compound, symmetry, method, remark, result
Sr2CrF8, C2/m, r2SCAN+U, -, mean Cr spin moment together with the spin it induces in its surroundings 2 Bohr magnetons
Sc7Sb2Te2, Imm2, r2SCAN, -, elastic stiffness C44 24.8 GPa; elastic stiffness C55 50.4 GPa; elastic stiffness C66 52.5 GPa
C₆H₁₂CaO₁₄P₂, "P1̄, #2", r2SCAN+rVV10 shifted to the HSE06 gap, -, refractive index at 589 nm at 34° to the c axis 1.52; n(589 nm) at 39° from the a axis 1.60; RI at 589 nm (vibration direction 17° from b) 1.78
In₆GaSn, "P1̄, #2", r2SCAN, -, L* value 94; redness (a*) 0.00; CIELAB b* -1; C* (CIELAB color) 1
TaW₂Cr, "F4̄3m, #216", r2SCAN, "metallic, and in good metals electrons carry most of the heat", B/G 2.44; longitudinal sound velocity 5.10 km s⁻¹; sound velocity vT (shear mode) 2.62 km s⁻¹; average acoustic velocity 2.94 km s⁻¹; characteristic Debye temperature Θ 352 K; minimum lattice thermal conductivity κ_min 0.93 W/(m K)
CaY₃Al₈, "R3m, #160", r2SCAN, -, elastic stiffness C11 157 GPa; elastic stiffness C12 38.7 GPa; elastic stiffness C13 40.6 GPa; elastic stiffness C33 155 GPa; elastic stiffness C44 63.6 GPa; elastic stiffness C14 6.1 GPa
GeV2S4, C2/m, r2SCAN, -, elastic stiffness C11 97.2 GPa; elastic stiffness C12 26.8 GPa; elastic stiffness C13 33.9 GPa; elastic stiffness C22 128 GPa; elastic stiffness C23 36.5 GPa; elastic stiffness C33 136 GPa
Sr₄Rh₃C₅, "C2/m, #12", r2SCAN, -, bare intraband plasma frequency ħω_p 2.05 eV; minimum unscreened plasma energy over polarizations 0.36 eV; lowest plasmon energy 11.25 eV; fraction of incident sunlight absorbed by an opaque specimen 60 %; visible light transmission (VLT) through a 10 nm film 47 %; width of the hyperbolic region 0.35 eV